Simulation summary

DFT-r2SCAN gives In2C3N6 in C2/m a ⟨d⟩ from the In site to its 7 NNs of 2.354 Å.